Simulation summary

Within HSE06, the complex formed by the H interstitial and a substitutional N impurity at the O site in monoclinic hafnium oxide (P2₁/c, monoclinic) (O sublattice position coordinated by 3 Hf atoms, mean separation 2.08 Å, total spin magnetization 0 μB (charge state +2), 1 μB (charge state +1)) (remark: a lower electronic state was found; one charge is never the lowest (negative U); the host also self-traps holes; such energies were too low in their lab check) is found to have a vertical photoionization energy (hole release from charge +2) of 5.54 eV.